GGA-PBEsol run on (0001) face of beta-Si3N4 carrying 6.0 NH2 sites and 6.0 NH sites per nm², band of the Hf-N stretch of N bonded to two C and Hf (one mode per cell) at the reacting site before the step N-Hf(NH2)(NEtMe)2* + NH3 → N-Hf(NH2)2(NEtMe)* + HNEtMe (earlier: Hf(NEtMe)4 binds at N-H and loses NEtMe as HNEtMe, then NH3 replaces the grafted group's NEtMe with NH2, releasing HNEtMe), 1.5 nm² cell (remark: not checked against measurements; less sure, as it couples to atoms that were held; rough, from few k-points) finished: infrared intensity per cell, sum of the two in-plane polarizations = 17 km/mol
rev-vdW-DF2 run on reaction Ta(NH3)Cp(CO)4* → Ta(NH3)Cp(CO)3* + CO* on N-terminated ε-TaN(10-11) finished: TS Ta···C distance (bond cleavage) = 2.95 Å, magnitude of the TS imaginary frequency with the slab atoms held fixed = 196 1/cm, net atomic Bader charges summed over the adsorbate in the transition state = -3.09 e, ZPE correction to the forward barrier = -0.01 eV
r2SCAN+rVV10 on rev-vdW-DF2 geometries run on wurtzite ZnO, clean (10-10) surface, ordered monolayer of the thiol C11H25NS (R-SH → RS* + H*, R = 11-aminoundecyl, H* on a surface anion), 4.47 molecules per nm², 3 per cell (remark: not checked against measurements) finished: SAM formation energy per molecule vs the unfunctionalized surface and gas-phase precursor (negative if exothermic) = -2.90 eV
B2GP-PLYP-D3(BJ)//ωB97X-D3(BJ) run on gas-phase dissociative electron attachment e⁻ + AsMe2(OSiMe3) → AsMe2 + OSiMe3⁻ (remark: not checked against measurements) finished: minimum energy thermochemically required for the reaction at 0 K = 0.87 eV
r2SCAN meta-GGA run on BAs (F-43m) with a substitutional zinc concentration of 2.3×10²¹ cm⁻³ (6.25% of the boron sublattice), periodic array of neutral dopants, at the undoped r2SCAN lattice (remark: not checked against measurements) finished: change in the hole Fermi energy due to spin-orbit coupling (measured down from the valence band edge, rigid-band undoped host, same hole count) = 0.065 eV
HSE06 hybrid DFT run on V_N near the Si3N4/Si(111) interface, 3.2 Å into the amorphous Si3N4 from interface 1, at a site bonded to 3 Si (remark: one site in one model) finished: total spin magnetization in charge state +1 = 0.00 Bohr magnetons, shortest Si···Si separation across the vacancy, charge state +1 = 2.81 Å
PBEsol on r2SCAN geometries run on ScAl (Pm-3m), Li on Al's site (remark: not checked against measurements) finished: Li impurity formation energy, referenced to bulk Li and bulk Al = 0.57 eV
PBEsol with a finer k-mesh on r2SCAN+rVV10 geometries run on a shorted capacitor of tetragonal (P4mm) BaTiO3 (001) between Pt(001) electrodes, 17 cation planes thick, ending in BaO, fcc Pt strained to fit the film, abrupt single-domain model, with Sr in place of all the outermost cations at its top interface, at the top electrode (remark: the same calculation in r2SCAN+rVV10 missed its lab check; includes any change in the interface's bonding) finished: n-type SBH difference between polarization states (away from minus toward the electrode) = 0.27 eV
LAK on r2SCAN geometries run on a-In–Ga–Zn–O with cation ratio In:Ga:Zn = 5:1:6, O atom (bonded to 1 In and 3 Zn; 3.92 Å from the defect) at an O vacancy holding two H (charge 0; as two H on metals; the missing O was bonded to 1 In and 2 Zn; nearest metals Zn at 1.9 Å, In at 2.1 Å, Zn at 2.1 Å, Zn at 2.8 Å and Zn at 3.0 Å) (remark: such values missed their lab check; a learned potential made the glass; includes a lasting rearrangement of the glass) finished: C_Q (e²qQ/h) of ¹⁷O = -1.83 MHz
r2SCAN meta-GGA run on substitutional Ge on the Al site at the Σ3 (112)[1-10] symmetric tilt grain boundary of CsCl-type RhAl, most stable site, one solute atom per 0.87 nm² finished: distance from the Ge solute to the nearest Rh atom = 2.53 Å, distance from the Ge solute to the nearest Al atom = 2.67 Å, Ge solute charge from Bader analysis = 0.19 e, Voronoi polyhedral volume of the Ge solute atom = 13.7 Å³
r2SCAN meta-GGA run on amorphous ternary oxide containing indium and zinc in a mole ratio of 1 to 3, Zn atom (neighbours O at 1.97, 1.98 and 2.00 Å; H at 1.61 Å; nearest metal Zn at 2.82 Å; 1.61 Å from the defect) at an O vacancy holding one H (charge +1; as H on metal; the missing O was bonded to 1 In and 3 Zn; nearest metals Zn at 1.7 Å, Zn at 2.2 Å, In at 2.2 Å, Zn at 2.5 Å and Zn at 3.2 Å) (remark: such values missed their lab check; a learned potential made the glass) finished: zinc-67 quadrupolar coupling C_Q = 20.4 MHz, EFG tensor asymmetry = 0.52
LAK on r2SCAN geometries run on amorphous ternary oxide containing gallium and zinc in a mole ratio of 1 to 1, Ga atom (neighbours O at 1.82, 1.84 and 1.87 Å; nearest metal Ga at 2.54 Å; 1.95 Å from the defect) with the most spin in its sphere at an O vacancy holding one H (charge 0; as H on metal; the missing O was bonded to 3 Ga; nearest metals Ga at 1.6 Å, Ga at 2.0 Å, Ga at 2.1 Å, Zn at 3.2 Å and Zn at 3.3 Å) (remark: not checked against measurements; a learned potential made the glass; it may ionize in a larger cell; the isotropic part lacks core polarization; this form is never the stable one in HSE06) finished: isotropic average Tr(A)/3 of the ⁶⁹Ga hyperfine tensor = 1720 MHz, principal ⁶⁹Ga hyperfine coupling constant of smallest magnitude = 1648 MHz, intermediate-magnitude ⁶⁹Ga A-tensor principal component = 1649 MHz, ⁶⁹Ga hyperfine principal value (largest in magnitude) = 1863 MHz
r2SCAN+rVV10 run on Ge(100)-(2×1), with one Br on each dimer atom, etch step F(g) → F (on its neighbour Ge), with none of the surface's bonds parted (the first reaction of F• near the Ge-Ge back bond of (*Ge)2GeBr2; once the site has reacted with 1 Br2), 1.28 nm² cell (remark: this method missed its lab check on barriers; a barrierless path may exist; another bond may react more easily; includes the strain of a crowded layer; its electronic state is in doubt; one ligand starts as a bridge to another atom; semilocal DFT tends to lower or remove radicals' barriers; the etchant has already bound at the start; the saddle covers only part of the step; the saddle may be that of another motion) finished: reverse reaction barrier = 0.21 eV
HSE06 hybrid DFT run on SiO2/Si(110), O atom (bonded to 2 Si at 1.64 to 1.67 Å with an angle of 141°; 2.6 Å from the defect's centre; 0.4 Å into the Si from the interface) at a Si vacancy (charge -1; spin moment 1 μB; 2.9 Å into the Si from the interface) in a stack (remark: one small model of the interface) finished: IAO-derived net atomic charge q(O) in the ground state = -0.90 e
r2SCAN+rVV10 run on one Pt atom on free-standing pristine monolayer 1H-MoS2, at 6% biaxial tension (remark: this method missed its lab check) finished: E_sheet + E_free atom − E_sheet+atom at the most stable site = 3.54 eV, ΔETS for atom permeation, referenced to the gas-phase atom = -2.46 eV, relative energy of the deepest site (zero: Pt atom in its bulk) = 2.57 eV, transition-state energy for passing through the sheet, relative to bulk Pt = 3.65 eV
r2SCAN+rVV10//rev-vdW-DF2 run on CHC adsorbates on η2-CuAl(001) with Al/Cu termination, b < c < a axis convention, 1.23 nm² cell (remark: not checked against measurements) finished: average formation energy per adsorbed species at 0.8 per square nanometre, relative to CH4 and H2 in the gas phase = 3.97 eV